Q: What does RPBE//r2SCAN+rVV10 give for the removal of one surface atom as MgCl2(g) on OH-terminated MgO(111) (initial bridging hydroxyl density 13.1 nm⁻²) with HCl adsorbed at a coverage of 4.4 nm⁻² (0.92 nm² cell) (remark: not checked against measurements; a rebuilt layer, which a real surface needn't reach; an upper bound)?
A: The removal energy at the easiest site found, with any ligands taken from the surface is 1.89 eV.

Task: estimate the BEEF-vdW on rev-vdW-DF2 geometries result for an ordered monolayer of the carboxylic acid C7H6O2 (R-COOH → RCOO* + H*, R = phenyl, H* on a surface anion) on rutile GeO₂, clean (110) surface (3.74 molecules per nm², 2 per cell) (remark: this kind of calculation missed its lab check; sensitive to the slab's thickness; such changes were mostly too negative).
Answer: coating-induced work function change Δφ from the vacuum level shift under flat-band conditions -2.75 eV

Task: estimate the RPBE//r2SCAN+rVV10 result for the reaction OH* + NH3 → NH2* + H2O (surface group's replacement) on α-cristobalite SiO2(101) with 4.9 single silanols per nm² (1.63 nm² cell) (remark: not checked against measurements; a higher saddle may lie on the way).
Answer: ΔE‡ relative to the adsorbed reactants 2.09 eV, relative energy of the TS (separated reactants = 0) 1.66 eV and reverse activation energy relative to the adsorbed products 1.59 eV

Q: What does r2SCAN on HSE06 geometries give for Y on Al's site next to interstitial O in alpha-Al2O3 in R-3c (charge -1, spin 1/2, about C1 symmetry, nucleus: Al with 6 O at 1.84 to 2.04 Å, 1.9 Å from the atom with the most spin) (remark: this charge is never the stable one; the isotropic part lacks core polarization)?
A: The isotropic ²⁷Al HFCC is -12.1 MHz and the b(²⁷Al) = (A∥ − A_iso)/2 is 0.67 MHz.